DFT results

NiGe2 (Pnnm, no. 58), lattice parameters set to PtGe2 values
functional: r2SCAN
mean NN distance: 2.460 angstrom
average nearest-neighbor distance at the 6-coordinate Ni site: 2.496 angstrom

AlBN2 (Pmc2_1, no. 26), (001) biaxial strain, ε_∥ = +1%, ε_⊥ = 0
functional: r2SCAN
mean NN distance: 1.670 angstrom
shortest B–neighbor distance in the first coordination shell: 1.564 angstrom
longest B–X distance (X = first-shell neighbor): 1.704 angstrom

NaBaAs (F-43m, no. 216), lattice parameters set to NaBaSb values
functional: r2SCAN
mean NN distance: 3.430 angstrom
average nearest-neighbor distance at the 8-coordinate As site: 3.430 angstrom

LuZrTi2P2 (I4mm, no. 107), (001) biaxial strain, ε_∥ = +1.5%, ε_⊥ = 0
functional: r2SCAN
mean NN distance: 2.693 angstrom
shortest Ti–neighbor distance in the first coordination shell: 2.636 angstrom
longest Ti–X distance (X = first-shell neighbor): 2.688 angstrom

GaAlPSb (Pmc2_1, no. 26), lattice parameters set to GaAlAsSb values
functional: r2SCAN
mean NN distance: 2.493 angstrom
average nearest-neighbor distance at the 4-coordinate P site: 2.453 angstrom

PtNiSi (F-43m), on the lattice of PtPdSi
functional: r2SCAN
mean NN distance: 2.466 angstrom
average nearest-neighbor distance at the 4-coordinate Ni site: 2.466 angstrom

Ba4Li3AgAs4 (Imm2, no. 44), lattice parameters set to Ba4Li3AgP4 values
functional: r2SCAN
mean NN distance: 2.857 angstrom
average nearest-neighbor distance at the 3-coordinate As site: 2.604 angstrom

CuSbTe (C2/c), on the lattice of AuSbTe
functional: r2SCAN
mean NN distance: 2.615 angstrom